First-principles data

PbSiGe6C2 [Imm2, No. 44], 1 + 1 superlattice by DFT (PBEsol) → volume 17.7 Å³/atom
Nb6TlIn [Pm-3, No. 200], 1 + 1 superlattice by DFT (r2SCAN) → volume 18.8 Å³/atom
BSe, sheet, two layers, turned 180°, Se over B by r2SCAN+rVV10 → electron affinity 3.12 eV
La2ZrTiSiGe [P222], 2 + 2 superlattice by DFT (r2SCAN) → volume 24.2 Å³/atom
Ti5Cr [P-62m] by SevenNet-0 (machine-learned potential) (remark: doubtful: it relaxed to a cell whose proportions differ from the given one's by over 8%) → volume 16.3 Å³/atom
Nb2Co2Ga [P4/mbm, No. 127] by DFT (r2SCAN) → density 8.756 g/cm³, mean distance to the nearest neighbour 2.484 Å, lattice constant a 6.777 Å, lattice constant c 3.083 Å, mean distance from Ga to its 14 nearest neighbours 2.882 Å
Sc2Ru3Co [R-3m, No. 166] by optB88-vdW (remark: doubtful: it includes the strain energy of another functional's geometry) → energy of formation -0.41 eV/atom
LaPtAuZn2 [P4/nmm, No. 129] by DFT (r2SCAN) → volume 20.0 Å³/atom
CoRhIn4 [Pmmm], 1 + 1 superlattice by vdW-DF-cx → density of states within about 0.4 eV of the Fermi level 0.603 states/eV per atom
NiSi2 [Fm-3m, No. 225] by HISS → bulk modulus 176 GPa
PtAuAl [Cmmm, No. 65], 1 + 1 superlattice by vdW-DF-cx → energy of formation -0.57 eV/atom
Y2C3N6 [C2/m, No. 12] by optB88-vdW (remark: doubtful: it includes the strain energy of another functional's geometry) → energy of formation -0.97 eV/atom
Mo2CoPt [I4/mmm] by PET-OMat-S (machine-learned potential) → energy of formation -0.14 eV/atom
Nb2Fe [I4/mmm] by hybrid DFT (HSE06) (remark: doubtful: it includes the strain energy of another functional's geometry) → energy of formation 0.14 eV/atom
Pd2AlCu [P4/mmm, No. 123], 1 + 1 superlattice by SG4 → density of states within about 0.4 eV of the Fermi level 0.207 states/eV per atom
LuScH2Br4 [P-6m2, No. 187], 1 + 1 superlattice by DFT (LDA) (remark: doubtful) → mean electron mass 2.07 m_e
ordered Hf0.5Ti0.5Ir [Pmma, No. 51], 2 + 2 superlattice by DFT (r2SCAN) → volume 16.1 Å³/atom
Ag2AlFeCl6I2 [P1, No. 1], 1 + 1 superlattice by DFT (r2SCAN) → density 3.345 g/cm³, mean distance to the nearest neighbour 2.307 Å, lattice constant a 5.839 Å, lattice constant b 6.021 Å, lattice constant c 10.88 Å, mean distance from Fe to its 3 nearest neighbours 2.206 Å
BiInP2 [R3m, No. 160] by DFT (LDA) → density of states within about 0.4 eV of the Fermi level 0.433 states/eV per atom
Ti2Co4CuRh [P4/mmm, No. 123], 1 + 1 superlattice by MACE-MPA-0 (machine-learned potential) → elastic constant C44 142.2 GPa, Poisson's ratio (Hill average) 0.294, longitudinal speed of sound in a polycrystal 6.362 km/s, transverse speed of sound in a polycrystal 3.436 km/s, elastic Debye temperature 495.3 K
FeCoNi2 [P4/mmm] by MS1 → energy of formation -0.15 eV/atom
ordered ZrTe0.5Se0.5 [Pmc21, No. 26], 1 + 1 superlattice by DFT (r2SCAN) → density 7.046 g/cm³, mean distance to the nearest neighbour 2.785 Å, lattice constant a 3.692 Å, lattice constant b 6.857 Å, lattice constant c 7.243 Å, mean distance from Te to its 6 nearest neighbours 2.908 Å
Ag2SnAsSe2S2 [P1, No. 1], 1 + 1 superlattice by MS1 (remark: doubtful: it includes the strain energy of another functional's geometry) → energy of formation -0.09 eV/atom
Sr2CaNBi [P4/mmm, No. 123] by DFT (r2SCAN) → energy of formation -1.12 eV/atom